Calculated properties

ScCuSi in P63/mmc, -1.6% biaxial strain parallel to (0001)
functional: rSCAN
V/N: 15.7 Å³/atom

Ti2Nb3 in R-3m
functional: DFT (PBEsol)
lowest zone-center optical phonon frequency (negative if imaginary): 115.5 1/cm

In3Al3P5As in Cm
functional: PET-OMat-S (machine-learned potential)
remark: without LO-TO splitting
highest-frequency Γ mode without LO–TO splitting: 421 1/cm

HfSc3Ga4Sb4 in I4mm, lattice fixed to that of HfTi3Ga4Sb4
functional: DFT (PBEsol)
DOS within ~0.4 eV of E_F: 0.541 states/eV per atom

Be3Zn2Se2Te3 in R3m
functional: DFT (r2SCAN)
density: 5.097 g/cm³
mean nearest-neighbor separation: 2.395 Å
unit-cell edge length a: 4.005 Å
cell parameter along the c axis: 49.15 Å
average Be-site bond length (4 nearest neighbors): 2.420 Å

V4Rh in I4/m
functional: DFT (PBEsol)
lowest zone-center optical phonon frequency (negative if imaginary): 178.7 1/cm

SrZnO2 (strontium zinc oxide) in Cmcm
functional: DFT (PBEsol)
heat of formation: -2.15 eV/atom

BeZn2S3 in Imm2, at 6 GPa
functional: DFT (PBEsol)
total (electronic + ionic) dielectric constant: 8.1